Computed values

Task: estimate the PET-MAD-S 1.6 (machine-learned potential) result for rhombohedral SnCdSe2 in R-3m, rhombohedral.
Answer: average volume per atom 25.1 Å3/atom

Q: What does DFT (LDA) give for V2TaNbO8 in C2/m (-3% biaxial strain in the (100) plane)?
A: The electronic DOS in a window of about ±0.4 eV centered on the Fermi energy is 0.559 states/eV per atom, the spin polarization near E_F is 53.15 %, the maximum spin magnetic moment on a single atom is 1.282 μB, the ΔE vs. the undeformed cell is 14.70 meV/atom and the mean in-plane stress σ_∥ (positive = tensile) is -7.175 GPa.

Task: estimate the PET-OMat-S (machine-learned potential) result for orthorhombic Sc2YN3 in Immm, orthorhombic (constrained to the Sc2InN3 lattice).
Answer: lowest ω_opt(Γ) (< 0 if imaginary) 197.7 cm^-1

Task: estimate the PET-OMat-S (machine-learned potential) result for monoclinic Hf4ZnSn in C2/m, monoclinic (-3% biaxial strain parallel to (001)).
Answer: average volume per atom 20.4 Å3/atom

Q: What does HSE06@PBE give for a 2D form of ordered Bi2S0.5Se2.5?
A: The calculated bandgap energy is 1.38 eV.

Task: estimate the PET-OMat-S (machine-learned potential) result for trigonal GaAlNP in P3m1, trigonal.
Answer: average volume per atom 15.4 Å3/atom

Task: estimate the DFT-PBEsol result for Mg4HfSiO8 in F-43m.
Answer: static dielectric constant 9.6

Task: estimate the revTPSS result for monoclinic MgCuW2O8 in P2, monoclinic.
Answer: electronic DOS in a window of about ±0.4 eV centered on the Fermi energy 0.192 states/eV per atom, spin polarization near E_F -91.93 % and maximum spin magnetic moment on a single atom 0.654 μB